DFT results

With PBEsol, we obtain for YRu2In2C [P4/mmm] a bulk modulus of 150 GPa. With MACE-MPA-0+D3(BJ) (machine-learned potential), we obtain for K2Cu2SSe [Amm2] a bulk modulus of 22 GPa. With PBEsol, we obtain for Ru2CoPtNi2Al6 [I4mm] a bulk modulus of 193 GPa. With GFN1-xTB (tight binding), we obtain for MgZnGa4O8 [F-43m] a bulk modulus of 96 GPa. With MACE-MPA-0 (machine-learned potential), we obtain for BaSrAl4O8 [P-31m] a bulk modulus of 94 GPa. With PET-OMat-S (machine-learned potential), we obtain for Na2YKI5Br [P1] a bulk modulus of 8 GPa. Calculations on InAl4SbP4 [Cm] with SevenNet-l3i5 (machine-learned potential) yield a bulk modulus of 65 GPa. With PET-OMAD-S (machine-learned potential), we obtain for CuAu4Sn [C2/m] a bulk modulus of 125 GPa.